Relaxed structures from a DFT study of the reaction O-H* + Si(NMe2)4 → O-Si(NMe2)3* + HNMe2 (first ligand exchange) on hydroxylated α-Al2O3(0001), with 15.3 bridging OH per nm²

They can include metastable forms, forms that only their symmetry keeps from distorting, and reference structures, such as a clean host or a free molecule. Many lattices were held, and may come from another functional. Learned potentials proposed many of the starting structures, and made any amorphous part.

A slab (49 Al, 8 C, 45 H, 4 N, 84 O and 1 Si atoms), relaxed in r2SCAN+rVV10 with the first 35 atoms held:
191
Lattice="12.5758 0 0 -6.2879 10.891 0 0 0 27.5" pbc="T T F"
Al 0.001 0 6
Al 8.085 1.556 6
Al 3.594 3.112 6
Al -0.897 4.668 6
Al 7.187 6.224 6
Al 2.696 7.78 6
Al -1.796 9.335 6
O 11.002 0.59 6.137
O 1.299 1.069 6.137
O 3.871 1.453 6.137
O 6.511 2.146 6.137
O 9.383 2.625 6.137
O -0.621 3.009 6.137
O 2.019 3.702 6.137
O 4.892 4.181 6.137
O 7.464 4.565 6.137
O -2.472 5.258 6.137
O 0.401 5.737 6.137
O 2.972 6.121 6.137
O 5.612 6.814 6.137
O -4.091 7.293 6.137
O -1.519 7.677 6.137
O 1.121 8.369 6.137
O 3.994 8.848 6.137
O 6.565 9.233 6.137
O -3.37 9.925 6.137
O -0.498 10.404 6.137
O 2.074 10.789 6.137
Al 5.391 1.038 7.002
Al 0.899 2.594 7.002
Al 8.984 4.149 7.002
Al 4.492 5.705 7.002
Al 0.001 7.261 7.002
Al -4.491 8.817 7.002
Al 3.594 10.373 7.002
Al 2.696 0.519 7.279
Al 10.78 2.075 7.279
Al 6.288 3.631 7.279
Al 1.798 5.186 7.278
Al -2.695 6.742 7.279
Al 5.391 8.298 7.279
Al 0.899 9.854 7.278
O 4.276 0.067 8.28
O 6.787 0.559 8.277
O 9.599 0.932 8.276
O -0.215 1.622 8.28
O 2.297 2.114 8.277
O 5.107 2.487 8.278
O 7.868 3.178 8.28
O 10.38 3.671 8.276
O 0.615 4.043 8.276
O 3.378 4.734 8.279
O 5.889 5.227 8.277
O 8.699 5.599 8.279
O -1.115 6.29 8.278
O 1.398 6.782 8.275
O 4.21 7.155 8.276
O 6.971 7.846 8.28
O -3.094 8.339 8.278
O -0.283 8.711 8.277
O 2.48 9.401 8.278
O 4.992 9.894 8.277
O -4.773 10.267 8.279
Al 8.086 1.554 9.148
Al -0.898 4.666 9.147
Al 2.697 7.777 9.147
Al 3.594 3.11 9.151
Al 7.187 6.222 9.152
Al -1.795 9.335 9.15
Al -6.285 10.89 9.151
Al 5.387 1.04 9.609
Al 0.896 2.593 9.607
Al 8.977 4.151 9.608
Al 4.491 5.704 9.607
Al -0.004 7.262 9.605
Al -4.492 8.818 9.609
Al 3.593 10.373 9.605
O 8.362 0.121 10.455
O 11.188 0.477 10.464
O 1.113 0.965 10.466
O 3.87 1.677 10.464
O 6.692 2.032 10.472
O 9.197 2.518 10.46
O -0.624 3.233 10.458
O 2.203 3.588 10.461
O 4.705 4.074 10.462
O 7.459 4.788 10.464
O -2.29 5.145 10.464
O 0.211 5.632 10.457
O 2.97 6.346 10.456
O 5.797 6.702 10.464
O 8.297 7.187 10.464
O -1.521 7.901 10.459
O 1.306 8.256 10.461
O 3.807 8.743 10.46
O 6.565 9.458 10.461
O -3.185 9.814 10.468
O -0.686 10.298 10.46
Al 2.698 0.519 11.391
Al 10.781 2.073 11.381
Al 6.284 3.627 11.401
Al 1.795 5.184 11.374
Al -2.694 6.742 11.383
Al 5.392 8.297 11.382
Al 0.9 9.851 11.373
Al 12.556 0.02 11.719
Al 8.065 1.573 11.712
Al 3.575 3.132 11.718
Al -0.924 4.688 11.713
Al 7.165 6.242 11.72
Al 2.672 7.798 11.713
Al -1.817 9.356 11.719
O 6.949 0.431 12.6
O 9.607 1.097 12.56
O -0.421 1.544 12.624
O 2.454 2 12.612
H 0.333 2.16 12.636
O 5.105 2.678 12.594
O 7.67 3.095 12.618
O -2.043 3.553 12.605
H 8.424 3.713 12.63
O 0.618 4.216 12.558
O 3.166 4.661 12.609
O 6.035 5.116 12.602
H 3.918 5.28 12.604
O 8.706 5.768 12.566
O -1.321 6.209 12.622
O 1.549 6.665 12.603
H -0.565 6.824 12.641
O 4.214 7.327 12.561
O 6.762 7.765 12.626
O -2.938 8.22 12.608
H 7.517 8.381 12.649
O -0.273 8.876 12.558
O 2.274 9.319 12.621
O 5.144 9.777 12.607
H 3.031 9.931 12.639
O -4.767 10.437 12.568
O -2.215 10.877 12.629
H 4.821 0.608 12.656
H 7.374 0.107 13.4
H 2.872 1.749 13.442
H -1.635 3.263 13.426
H 1.966 6.372 13.419
H -2.528 7.922 13.425
H 5.547 9.487 13.43
H 9.776 1.36 13.465
H 5.206 2.982 13.505
H 0.776 4.508 13.456
H 6.381 4.839 13.455
H 8.864 6.036 13.472
H 4.371 7.607 13.463
H -0.103 9.133 13.465
H -4.604 10.716 13.47
H 6.813 1.758 14.674
H 1.371 2.929 14.739
H 4.458 5.42 14.687
H 7.51 3.973 14.929
H 5.235 1.214 15.234
H 2.514 0.742 15.373
H 2.018 4.432 15.418
H 3.209 6.485 15.356
C 6.117 1.796 15.516
C 1.775 3.393 15.648
C 4.187 6.012 15.562
H 4.921 6.829 15.669
N 5.756 3.188 15.773
C 6.944 4.027 15.868
N 2.958 2.685 16.101
H 6.665 5.064 16.07
C 2.7 1.277 16.318
H 6.589 1.317 16.391
H 0.979 3.382 16.413
Si 4.344 3.489 16.736
H 7.634 3.704 16.665
H 3.548 0.798 16.811
N 4.139 5.192 16.75
H 1.812 1.123 16.954
H 2.644 6.274 17.798
C 3.68 5.914 17.916
H 4.312 6.795 18.103
N 4.543 2.851 18.322
H 6.636 2.96 18.317
H 2.48 2.695 18.665
H 3.721 5.279 18.802
C 5.811 2.82 19.016
C 3.425 2.587 19.203
H 5.957 1.853 19.519
H 3.471 1.566 19.611
H 5.884 3.604 19.788
H 3.407 3.278 20.061

A slab (49 Al, 8 C, 45 H, 4 N, 84 O and 1 Si atoms), relaxed in r2SCAN+rVV10 with the first 35 atoms held:
191
Lattice="12.5758 0 0 -6.2879 10.891 0 0 0 27.5" pbc="T T F"
Al 0.001 0 6
Al 8.085 1.556 6
Al 3.594 3.112 6
Al -0.897 4.668 6
Al 7.187 6.224 6
Al 2.696 7.78 6
Al -1.796 9.335 6
O 11.002 0.59 6.137
O 1.299 1.069 6.137
O 3.871 1.453 6.137
O 6.511 2.146 6.137
O 9.383 2.625 6.137
O -0.621 3.009 6.137
O 2.019 3.702 6.137
O 4.892 4.181 6.137
O 7.464 4.565 6.137
O -2.472 5.258 6.137
O 0.401 5.737 6.137
O 2.972 6.121 6.137
O 5.612 6.814 6.137
O -4.091 7.293 6.137
O -1.519 7.677 6.137
O 1.121 8.369 6.137
O 3.994 8.848 6.137
O 6.565 9.233 6.137
O -3.37 9.925 6.137
O -0.498 10.404 6.137
O 2.074 10.788 6.137
Al 5.39 1.038 7.002
Al 0.899 2.594 7.002
Al 8.984 4.149 7.002
Al 4.492 5.705 7.002
Al 0.001 7.261 7.002
Al -4.49 8.817 7.002
Al 3.594 10.373 7.002
Al 2.695 0.519 7.278
Al 10.78 2.075 7.279
Al 6.289 3.631 7.278
Al 1.798 5.187 7.28
Al -2.693 6.742 7.28
Al 5.39 8.298 7.279
Al 0.899 9.854 7.279
O 4.276 0.067 8.278
O 6.788 0.56 8.276
O 9.599 0.931 8.278
O -0.216 1.623 8.279
O 2.296 2.115 8.276
O 5.107 2.488 8.276
O 7.87 3.178 8.279
O 10.382 3.671 8.278
O 0.615 4.044 8.278
O 3.377 4.734 8.278
O 5.89 5.227 8.275
O 8.701 5.599 8.279
O -1.114 6.29 8.281
O 1.397 6.783 8.278
O 4.209 7.155 8.278
O 6.972 7.846 8.279
O -3.093 8.338 8.277
O -0.282 8.711 8.277
O 2.48 9.401 8.28
O 4.991 9.893 8.277
O -4.774 10.267 8.277
Al 0.002 -0.001 9.149
Al 8.087 1.555 9.149
Al 3.594 3.112 9.147
Al 7.187 6.222 9.15
Al -1.793 9.335 9.146
Al -0.895 4.667 9.154
Al 2.695 7.776 9.154
Al 5.388 1.04 9.605
Al 0.898 2.596 9.608
Al 8.983 4.151 9.607
Al 4.487 5.707 9.607
Al -0.001 7.26 9.61
Al -4.493 8.817 9.607
Al 3.59 10.37 9.608
O 8.36 0.121 10.461
O 11.186 0.476 10.464
O 1.111 0.964 10.461
O 3.869 1.678 10.457
O 6.697 2.033 10.464
O 9.196 2.519 10.461
O -0.62 3.233 10.463
O 2.203 3.59 10.465
O 4.709 4.075 10.457
O 7.464 4.789 10.46
O -2.285 5.144 10.47
O 0.212 5.631 10.467
O 2.965 6.345 10.457
O 5.802 6.699 10.461
O 8.3 7.187 10.463
O -1.521 7.902 10.46
O 1.303 8.259 10.468
O 3.806 8.741 10.465
O 6.564 9.456 10.461
O -3.187 9.815 10.462
O -0.686 10.302 10.459
Al 2.695 0.52 11.38
Al 10.78 2.073 11.377
Al 6.291 3.629 11.38
Al 1.793 5.187 11.403
Al -2.691 6.74 11.383
Al 5.392 8.295 11.381
Al 0.898 9.852 11.383
Al 12.554 0.017 11.717
Al 8.064 1.576 11.715
Al 3.574 3.132 11.709
Al -0.912 4.686 11.727
Al 7.167 6.242 11.716
Al 2.674 7.791 11.724
Al -1.824 9.358 11.708
O 4.227 7.309 12.541
O 6.945 0.441 12.611
H 4.818 0.609 12.64
O 9.607 1.099 12.563
O -0.418 1.545 12.616
O 2.45 2.002 12.601
H 0.336 2.163 12.611
O 5.115 2.654 12.559
O 7.663 3.097 12.623
O -2.041 3.549 12.608
H 8.419 3.711 12.646
O 0.623 4.225 12.588
O 3.181 4.658 12.602
O 6.046 5.108 12.608
H 3.921 5.292 12.601
O 8.709 5.767 12.566
O -1.319 6.214 12.628
O 1.552 6.668 12.607
H -0.556 6.821 12.644
O 6.765 7.763 12.626
O -2.943 8.223 12.605
H 7.521 8.377 12.648
O -0.289 8.896 12.572
O 2.277 9.321 12.625
O 5.142 9.775 12.606
H 3.035 9.934 12.639
O -4.768 10.437 12.564
O -2.221 10.879 12.622
H 7.364 0.156 13.428
H 2.852 1.712 13.425
H -1.627 3.239 13.419
H 6.46 4.808 13.424
H -2.528 7.933 13.422
H 5.537 9.473 13.429
H 9.768 1.374 13.467
H 5.283 2.916 13.465
H 0.797 4.487 13.502
H 8.868 6.047 13.468
H 1.866 6.438 13.494
H 4.425 7.466 13.464
H -0.191 9.245 13.458
H -4.602 10.706 13.468
H 0.567 2.564 14.71
H 3.766 4.596 14.709
H 1.195 8.451 14.687
H -1.132 4.702 14.849
H 3.426 8.319 14.99
H 0.091 7.141 15.099
C 0.93 7.733 15.471
H 2.106 2.781 15.555
C 1.03 2.95 15.625
H 4.474 3.255 15.634
C 4.245 4.336 15.656
H 5.213 4.864 15.715
N 2.09 6.885 15.728
N 0.751 4.37 15.796
C -0.683 4.639 15.849
C 3.297 7.683 15.876
H 4.172 7.041 15.996
H -1.207 3.852 16.416
H -0.88 5.586 16.357
H 0.604 8.289 16.367
H 0.643 2.354 16.47
Si 1.865 5.412 16.617
H 3.262 8.368 16.742
N 3.396 4.663 16.779
H 4.12 3.178 18.099
C 3.96 4.267 18.051
H 4.936 4.747 18.22
N 1.173 5.763 18.152
H 0.291 3.87 18.33
H 1.972 7.696 18.292
H 3.297 4.55 18.871
C 0.495 4.754 18.938
C 1.503 6.94 18.924
H -0.463 5.131 19.325
H 0.6 7.383 19.367
H 1.094 4.434 19.807
H 2.196 6.715 19.753

A slab (49 Al, 6 C, 38 H, 3 N, 84 O and 1 Si atoms), relaxed in r2SCAN+rVV10 with the first 35 atoms held:
181
Lattice="12.5758 0 0 -6.2879 10.891 0 0 0 27.5" pbc="T T F"
Al 0.001 0 6
Al 8.085 1.556 6
Al 3.594 3.112 6
Al -0.897 4.668 6
Al 7.187 6.224 6
Al 2.696 7.78 6
Al -1.796 9.335 6
O 11.002 0.59 6.137
O 1.299 1.069 6.137
O 3.871 1.453 6.137
O 6.511 2.146 6.137
O 9.383 2.625 6.137
O -0.621 3.009 6.137
O 2.019 3.702 6.137
O 4.892 4.181 6.137
O 7.464 4.565 6.137
O -2.472 5.258 6.137
O 0.401 5.737 6.137
O 2.972 6.121 6.137
O 5.612 6.814 6.137
O -4.091 7.293 6.137
O -1.519 7.677 6.137
O 1.121 8.369 6.137
O 3.994 8.848 6.137
O 6.565 9.233 6.137
O -3.37 9.925 6.137
O -0.498 10.404 6.137
O 2.074 10.789 6.137
Al 5.391 1.038 7.002
Al 0.899 2.594 7.002
Al 8.984 4.149 7.002
Al 4.492 5.705 7.002
Al 0.001 7.261 7.002
Al -4.491 8.817 7.002
Al 3.594 10.373 7.002
Al 2.697 0.518 7.277
Al 10.78 2.075 7.277
Al 6.289 3.631 7.279
Al 1.798 5.189 7.281
Al -2.694 6.742 7.278
Al 5.389 8.299 7.281
Al 0.899 9.854 7.279
O 4.278 0.064 8.277
O 6.789 0.559 8.276
O 9.6 0.933 8.276
O -0.214 1.623 8.277
O 2.298 2.114 8.273
O 5.108 2.487 8.275
O 7.87 3.179 8.278
O 10.381 3.672 8.272
O 0.619 4.046 8.277
O 3.375 4.738 8.287
O 5.888 5.226 8.274
O 8.7 5.6 8.276
O -1.109 6.287 8.278
O 1.403 6.783 8.284
O 4.2 7.15 8.292
O 6.968 7.847 8.278
O -3.095 8.339 8.272
O -0.278 8.709 8.279
O 2.476 9.403 8.28
O 4.991 9.895 8.275
O -4.773 10.268 8.276
Al 0.002 -0.001 9.148
Al 8.088 1.555 9.15
Al 3.597 3.107 9.146
Al -0.896 4.664 9.143
Al 7.183 6.222 9.145
Al 2.692 7.788 9.168
Al -1.795 9.331 9.15
Al 5.394 1.032 9.606
Al 0.899 2.592 9.603
Al 8.981 4.151 9.603
Al 4.478 5.706 9.616
Al 0.002 7.263 9.609
Al -4.492 8.822 9.604
Al 3.592 10.375 9.607
O -0.624 3.237 10.443
O -1.532 7.893 10.443
O 8.363 0.124 10.457
O 11.19 0.482 10.463
O 1.116 0.964 10.461
O 3.877 1.671 10.456
O 6.7 2.035 10.459
O 9.198 2.523 10.459
O 2.212 3.575 10.457
O 4.711 4.072 10.458
O 7.465 4.793 10.457
O -2.284 5.147 10.458
O 0.231 5.647 10.481
O 2.95 6.335 10.522
O 5.793 6.701 10.462
O 8.293 7.189 10.454
O 1.313 8.24 10.486
O 3.804 8.743 10.453
O 6.566 9.463 10.455
O -3.182 9.811 10.462
O -0.682 10.292 10.458
Al 2.704 0.51 11.381
Al 10.783 2.082 11.376
Al 6.297 3.628 11.376
Al 1.802 5.14 11.411
Al -2.704 6.743 11.366
Al 5.392 8.312 11.371
Al 0.902 9.855 11.389
Al -0.015 0.034 11.717
Al 8.068 1.575 11.719
Al 3.587 3.11 11.707
Al -0.907 4.69 11.702
Al 7.159 6.251 11.71
Al -1.803 9.351 11.722
Al 2.669 7.782 11.759
O 0.627 4.226 12.535
H -0.597 6.889 12.525
O 4.247 7.363 12.54
O -0.259 8.889 12.521
O 6.934 0.453 12.585
H 4.84 0.58 12.648
O 9.614 1.108 12.559
O -0.415 1.562 12.617
O 2.458 1.993 12.605
H 0.333 2.186 12.633
O 5.127 2.653 12.559
O 7.67 3.103 12.62
O -2.039 3.569 12.596
H 8.428 3.714 12.639
O 3.186 4.631 12.606
O 6.049 5.108 12.606
H 3.927 5.26 12.572
O 8.704 5.777 12.565
O -1.31 6.231 12.601
O 6.774 7.777 12.613
O -2.942 8.223 12.595
H 7.531 8.389 12.626
O 2.29 9.337 12.609
O 5.153 9.795 12.607
H 3.045 9.951 12.62
O -4.764 10.438 12.562
O -2.217 10.872 12.622
O 1.663 6.703 12.9
H 7.265 0.132 13.428
H 2.869 1.7 13.423
H -1.63 3.273 13.414
H 6.479 4.805 13.411
H 4.359 7.669 13.441
H -2.562 7.965 13.439
H 0.04 8.673 13.428
H 5.567 9.49 13.419
H 9.779 1.361 13.467
H 5.29 2.921 13.464
H 0.771 4.514 13.468
H 8.832 6.098 13.458
H -4.591 10.702 13.466
H 4.445 5.871 14.282
Si 1.528 6.683 14.526
H -1.241 5.279 14.701
N 0.534 8.049 15.039
N 0.834 5.151 15.061
H -1.373 7.151 15.101
H 2.164 9.385 15.099
H 0.554 10.145 15.142
H -0.673 3.728 15.324
H 2.756 4.302 15.275
C 4.305 6.282 15.275
C -0.544 4.818 15.401
H 5.097 7.029 15.45
H -1.348 8.894 15.395
H 1.415 3.177 15.452
N 2.986 6.865 15.454
C 1.153 9.291 15.493
C -0.813 7.951 15.582
C 1.752 4.197 15.682
H 4.475 5.472 16.004
H -0.809 5.099 16.431
H 1.183 9.36 16.591
H -0.824 7.777 16.671
H 1.791 4.299 16.778
C 2.778 7.125 16.875
H 1.733 7.353 17.095
H 3.391 7.969 17.221
H 3.058 6.248 17.476

A slab (49 Al, 6 C, 38 H, 3 N, 84 O and 1 Si atoms), relaxed in r2SCAN+rVV10 with the first 35 atoms held:
181
Lattice="12.5758 0 0 -6.2879 10.891 0 0 0 27.5" pbc="T T F"
Al 0.001 0 6
Al 8.085 1.556 6
Al 3.594 3.112 6
Al -0.897 4.668 6
Al 7.187 6.224 6
Al 2.696 7.78 6
Al -1.796 9.335 6
O 11.002 0.59 6.137
O 1.299 1.069 6.137
O 3.871 1.453 6.137
O 6.511 2.146 6.137
O 9.383 2.625 6.137
O -0.621 3.009 6.137
O 2.019 3.702 6.137
O 4.892 4.181 6.137
O 7.464 4.565 6.137
O -2.472 5.258 6.137
O 0.401 5.737 6.137
O 2.972 6.121 6.137
O 5.612 6.814 6.137
O -4.091 7.293 6.137
O -1.519 7.677 6.137
O 1.121 8.369 6.137
O 3.994 8.848 6.137
O 6.565 9.233 6.137
O -3.37 9.925 6.137
O -0.498 10.404 6.137
O 2.074 10.789 6.137
Al 5.391 1.038 7.002
Al 0.899 2.594 7.002
Al 8.984 4.149 7.002
Al 4.492 5.705 7.002
Al 0.001 7.261 7.002
Al -4.491 8.817 7.002
Al 3.594 10.373 7.002
Al 2.696 0.52 7.282
Al 10.78 2.073 7.279
Al 6.289 3.63 7.278
Al 1.8 5.186 7.281
Al -2.696 6.743 7.276
Al 5.39 8.299 7.279
Al 0.9 9.855 7.276
O 4.277 0.068 8.278
O 6.788 0.558 8.274
O 9.6 0.931 8.275
O -0.215 1.625 8.279
O 2.295 2.126 8.297
O 5.11 2.49 8.282
O 7.871 3.176 8.276
O 10.381 3.67 8.274
O 0.621 4.044 8.289
O 3.375 4.725 8.287
O 5.884 5.22 8.279
O 8.697 5.598 8.274
O -1.117 6.291 8.273
O 1.398 6.779 8.275
O 4.203 7.149 8.276
O 6.973 7.847 8.273
O -3.092 8.339 8.274
O -0.282 8.711 8.275
O 2.479 9.401 8.273
O 4.993 9.894 8.274
O -4.772 10.27 8.276
Al 8.087 1.551 9.147
Al -0.902 4.668 9.14
Al 7.184 6.224 9.148
Al 2.694 7.779 9.148
Al -1.794 9.336 9.146
Al 0.002 0.001 9.15
Al 3.606 3.107 9.174
Al 5.391 1.039 9.61
Al 0.901 2.598 9.619
Al 8.972 4.146 9.604
Al 4.49 5.7 9.608
Al -0.004 7.269 9.597
Al -4.492 8.816 9.603
Al 3.593 10.367 9.604
O 0.187 5.634 10.444
O 5.806 6.712 10.436
O 3.806 8.731 10.446
O 8.364 0.118 10.455
O 11.188 0.471 10.461
O 1.111 0.965 10.463
O 3.868 1.682 10.456
O 6.701 2.034 10.457
O 9.199 2.517 10.458
O -0.623 3.232 10.466
O 2.199 3.614 10.549
O 4.671 4.077 10.495
O 7.459 4.787 10.455
O -2.297 5.143 10.457
O 2.966 6.304 10.471
O 8.306 7.185 10.453
O -1.517 7.901 10.456
O 1.314 8.247 10.45
O 6.568 9.458 10.452
O -3.179 9.81 10.457
O -0.676 10.296 10.46
Al 2.704 0.51 11.368
Al 10.775 2.06 11.378
Al 6.29 3.635 11.389
Al 1.729 5.211 11.37
Al -2.695 6.745 11.377
Al 5.398 8.294 11.379
Al 0.918 9.838 11.376
Al 12.555 0.001 11.722
Al 8.063 1.575 11.713
Al -0.958 4.679 11.701
Al 7.182 6.24 11.716
Al 2.704 7.772 11.716
Al -1.806 9.35 11.712
Al 3.579 3.146 11.782
O 5.141 2.627 12.542
O 6.008 5.134 12.504
H 4.497 6.394 12.516
O 6.956 0.426 12.611
H 4.833 0.593 12.627
O 9.604 1.094 12.561
O -0.423 1.532 12.616
O 2.467 1.952 12.588
H 0.336 2.138 12.596
O 7.653 3.089 12.619
O 10.525 3.541 12.609
O 0.581 4.256 12.596
O 8.721 5.76 12.551
O -1.319 6.21 12.615
O 1.568 6.641 12.561
H -0.566 6.829 12.615
O 4.254 7.334 12.563
O 6.788 7.768 12.603
O -2.934 8.221 12.599
H 7.541 8.384 12.623
O -0.265 8.868 12.562
O 2.29 9.299 12.605
O 5.124 9.763 12.581
H 3.055 9.902 12.638
O -4.762 10.421 12.552
O -2.207 10.865 12.62
H 8.385 3.728 12.668
O 3.186 4.515 12.984
H 7.391 0.131 13.417
H 2.863 1.645 13.409
H 5.433 2.749 13.446
H -1.622 3.253 13.42
H 0.61 4.731 13.431
H 5.798 4.958 13.439
H -2.536 7.926 13.423
H 5.428 9.401 13.418
H 9.765 1.374 13.463
H 8.863 6.007 13.465
H 1.868 6.448 13.48
H -0.117 9.175 13.458
H -4.596 10.665 13.463
H 1.167 2.709 14.259
Si 3.336 4.693 14.595
H 3.754 7.723 14.686
H 5.503 6.814 14.83
H 6.685 3.458 15.072
N 5.023 4.766 15.079
N 2.447 6.121 15.116
H 2.139 8.196 15.158
C 1.516 2.58 15.277
H 1.715 1.507 15.441
H 5.117 2.68 15.414
H 6.806 5.806 15.423
C 2.941 7.476 15.363
N 2.697 3.38 15.531
C 5.724 5.979 15.495
H 0.459 6.679 15.518
C 5.717 3.579 15.579
H 0.769 4.944 15.678
C 1.196 5.934 15.848
H 0.698 2.846 15.97
H 3.258 7.604 16.409
H 5.5 6.262 16.534
H 5.907 3.645 16.66
H 1.331 6.058 16.934
C 2.986 3.407 16.958
H 3.758 4.141 17.195
H 3.328 2.424 17.314
H 2.087 3.669 17.537

A slab (49 Al, 6 C, 38 H, 3 N, 84 O and 1 Si atoms), relaxed in r2SCAN+rVV10 with the first 35 atoms held:
181
Lattice="12.5758 0 0 -6.2879 10.891 0 0 0 27.5" pbc="T T F"
Al 0.001 0 6
Al 8.085 1.556 6
Al 3.594 3.112 6
Al -0.897 4.668 6
Al 7.187 6.224 6
Al 2.696 7.78 6
Al -1.796 9.335 6
O 11.002 0.59 6.137
O 1.299 1.069 6.137
O 3.871 1.453 6.137
O 6.511 2.146 6.137
O 9.383 2.625 6.137
O -0.621 3.009 6.137
O 2.019 3.702 6.137
O 4.892 4.181 6.137
O 7.464 4.565 6.137
O -2.472 5.258 6.137
O 0.401 5.737 6.137
O 2.972 6.121 6.137
O 5.612 6.814 6.137
O -4.091 7.293 6.137
O -1.519 7.677 6.137
O 1.121 8.369 6.137
O 3.994 8.848 6.137
O 6.565 9.233 6.137
O -3.37 9.925 6.137
O -0.498 10.404 6.137
O 2.074 10.789 6.137
Al 5.391 1.038 7.002
Al 0.899 2.594 7.002
Al 8.984 4.149 7.002
Al 4.492 5.705 7.002
Al 0.001 7.261 7.002
Al -4.491 8.817 7.002
Al 3.594 10.373 7.002
Al 2.695 0.518 7.276
Al 10.78 2.075 7.278
Al 6.289 3.632 7.278
Al 1.798 5.189 7.281
Al -2.694 6.742 7.278
Al 5.389 8.298 7.283
Al 0.9 9.854 7.279
O 4.277 0.067 8.275
O 6.789 0.561 8.274
O 9.601 0.932 8.275
O -0.214 1.621 8.278
O 2.297 2.112 8.272
O 5.108 2.488 8.275
O 7.871 3.18 8.276
O 10.382 3.672 8.274
O 0.618 4.046 8.279
O 3.375 4.736 8.285
O 5.888 5.225 8.272
O 8.701 5.601 8.276
O -1.11 6.289 8.28
O 1.399 6.787 8.284
O 4.2 7.149 8.291
O 6.97 7.847 8.276
O -3.093 8.339 8.272
O -0.278 8.711 8.28
O 2.474 9.401 8.285
O 4.99 9.893 8.276
O -4.774 10.267 8.277
Al 8.091 1.557 9.145
Al 3.596 3.107 9.142
Al -0.896 4.665 9.149
Al 7.183 6.222 9.145
Al -1.795 9.334 9.142
Al 2.691 7.785 9.177
Al 6.288 10.886 9.153
Al 5.396 1.037 9.602
Al 0.894 2.586 9.6
Al 8.985 4.154 9.604
Al 4.481 5.712 9.616
Al 0 7.264 9.609
Al -4.496 8.819 9.605
Al 3.593 10.369 9.611
O -0.619 3.239 10.448
O 5.805 6.702 10.45
O -1.525 7.902 10.45
O 8.36 0.129 10.454
O 11.189 0.482 10.464
O 1.114 0.963 10.461
O 3.877 1.672 10.456
O 6.701 2.04 10.456
O 9.201 2.525 10.459
O 2.213 3.567 10.45
O 4.707 4.074 10.459
O 7.468 4.792 10.455
O -2.279 5.149 10.461
O 0.228 5.649 10.478
O 2.928 6.329 10.501
O 8.301 7.189 10.455
O 1.299 8.238 10.507
O 3.799 8.735 10.457
O 6.565 9.46 10.459
O -3.184 9.814 10.456
O -0.68 10.299 10.454
Al 2.699 0.514 11.377
Al 10.787 2.083 11.377
Al 6.298 3.636 11.371
Al 1.801 5.128 11.368
Al -2.696 6.743 11.375
Al 5.391 8.304 11.392
Al 0.905 9.859 11.381
Al 12.559 0.025 11.725
Al 8.068 1.584 11.711
Al 3.589 3.113 11.706
Al -0.907 4.701 11.718
Al 7.166 6.254 11.709
Al -1.818 9.353 11.7
Al 2.669 7.781 11.782
O 0.64 4.255 12.531
O 4.254 7.354 12.493
O -0.281 8.879 12.549
O 6.929 0.458 12.592
H 4.836 0.591 12.626
O 9.609 1.115 12.559
O -0.413 1.559 12.619
O 2.46 1.997 12.602
H 0.341 2.177 12.631
O 5.128 2.655 12.554
O 7.663 3.104 12.62
O -2.033 3.566 12.598
H 8.417 3.721 12.644
O 3.182 4.647 12.596
O 6.038 5.118 12.59
H 3.937 5.261 12.561
O 8.706 5.768 12.556
O -1.321 6.227 12.617
H -0.594 6.874 12.643
O 6.779 7.773 12.619
O -2.944 8.226 12.596
H 7.536 8.384 12.638
O 2.302 9.367 12.588
O 5.138 9.799 12.593
H 3.07 9.968 12.587
O -4.758 10.44 12.558
O -2.212 10.874 12.617
O 1.685 6.769 12.984
H 7.295 0.201 13.442
H 2.861 1.689 13.42
H -1.628 3.268 13.417
H 6.433 4.829 13.418
H 4.31 7.115 13.435
H -2.552 7.943 13.426
H 5.451 9.455 13.434
H 9.78 1.36 13.468
H 5.341 2.865 13.463
H 0.836 4.526 13.459
H 8.871 6.038 13.46
H -0.193 9.153 13.463
H -4.592 10.681 13.47
H 1.351 9.36 14.398
Si 1.916 6.513 14.577
H 4.384 4.669 14.774
H 2.766 3.644 14.944
N 3.62 6.605 15.044
H -0.74 4.123 15.103
N 1.168 5.001 15.069
H -0.742 5.892 15.174
H 3.529 8.713 15.183
H 1.197 2.918 15.256
C 4.501 5.52 15.444
H 5.544 5.856 15.368
C 0.953 9.09 15.378
C 1.837 3.78 15.491
C -0.221 4.999 15.517
H 5.118 8.005 15.484
H -0.099 9.413 15.481
N 1.111 7.671 15.592
C 4.04 7.868 15.651
H 1.522 9.669 16.126
H 4.336 5.187 16.481
H 2.041 3.763 16.573
H -0.301 4.932 16.612
H 3.865 7.91 16.737
C 1.011 7.355 17.007
H 1.321 6.327 17.208
H -0.02 7.475 17.375
H 1.651 8.019 17.608
